DFT results

1. Li7Nb12O24 (lithium niobium oxide) (P-1, triclinic): HSE06 calculated bandgap 0.00 eV